First-principles data

| formula | symmetry | case | functional | result |
|---|---|---|---|---|
| YPS4 | P-1 | - | r²SCAN+rVV10 | density 2.91 g/cm³; energy above competing phases 15 meV/atom; cohesive energy 4.59 eV/atom |
| Li2Ni3Zn4 | P-3m1 | - | DFT (r2SCAN) | density 7.03 g/cm³; energy above competing phases 40 meV/atom; cohesive energy 2.74 eV/atom; states at Fermi level 0.43 per eV per atom |
| Li3SrCuN2 | I41md | - | DFT (r2SCAN) | density 3.52 g/cm³; energy above competing phases 18 meV/atom; cohesive energy 3.35 eV/atom |
| CaRu2Ge2 | I4/mmm | - | DFT (r2SCAN) | density 7.12 g/cm³; energy above competing phases -78 meV/atom; cohesive energy 5.04 eV/atom; states at Fermi level 0.38 per eV per atom |
| MgMnAl | Imma | - | DFT (r2SCAN) | density 3.43 g/cm³; energy above competing phases 98 meV/atom; cohesive energy 2.96 eV/atom; states at Fermi level 0.58 per eV per atom |
| HT-TbTiGe | - | nonmagnetic calculation | DFT (r2SCAN) | density 7.32 g/cm³; states at Fermi level 1.416 per eV per atom |
| Rh<sub>4</sub>Zn<sub>3</sub>As | P4/mmm | - | DFT (PBEsol) | density 10.69 g/cm³; energy above competing phases 22 meV/atom; states at Fermi level 0.28 per eV per atom |
| ThTe<sub>5</sub> | Cmcm | - | rev-vdW-DF2 | density 6.36 g/cm³; energy above competing phases 72 meV/atom; states at Fermi level 0.04 per eV per atom |